First-principles data

Within ωB97M-V//ωB97X-D3(BJ), gaseous BCl2(AsH3)⁻ (anion of: (arsine)dichloroboron) is found to have a lowest-energy spin multiplicity of 1.
gaseous NbCl2⁺ (cation of: niobium dichloride) was studied in ωB97M-V//ωB97X-D3(BJ), where its lowest-energy spin multiplicity equals 3.
gaseous IrCl(cod) (cod: 1,5-cyclooctadiene) was studied in ωB97M-V//PBE0-D3(BJ), where its spin multiplicity 2S+1 of the electronic ground state equals 1.
gaseous SBr was studied in ωB97M-V//PBE0-D3(BJ), where its spin multiplicity 2S+1 of the electronic ground state equals 2.
Within ωB97M-V//ωB97X-D3(BJ), gaseous CH2I⁻ (anion of: iodomethyl radical) is found to have a lowest-energy spin multiplicity of 1.
Within ωB97M-V//PBE0-D3(BJ), gaseous Ru(tfac)3 (tfac: trifluoroacetylacetonato) is found to have a spin multiplicity 2S+1 of the electronic ground state of 2.
Within ωB97M-V//ωB97X-D3(BJ), gaseous ReO (name: rhenium monoxide) (remark: a ground state's spin is unsure; lacks the spin-orbit correction) is found to have a lowest-energy spin multiplicity of 4.
gaseous SiCl2 was studied in ωB97M-V//PBE0-D3(BJ), where its spin multiplicity 2S+1 of the electronic ground state equals 1.